DFT results

| Formula | Space group | Functional | Remark | Formation enthalpy [eV atom⁻¹] |
|---|---|---|---|---|
| FeCo2Pt | P4/mmm | mBEEF | - | -0.26 |
| InGaSSe2 | Cc | DFT-r2SCAN | - | -0.72 |
| ZnCu2Cl4 | I-42m | DFT (LDA) | doubtful: it includes the strain energy of another functional's geometry | -0.86 |
| Zr2NbSiC4 | P3m1 | TM | doubtful: it includes the strain energy of another functional's geometry | -0.04 |
| Ru2W2NbTa3 | Pmm2 | DFT-HSE06 | doubtful: it includes the strain energy of another functional's geometry | -0.38 |
| Al2CuNi | P-6m2 | SOGGA11 | - | -0.31 |
| InFe3 | Pm-3m | rSCAN | - | 0.14 |
| Al4SiGe3P4 | Cm | DFT-PBEsol | - | -0.32 |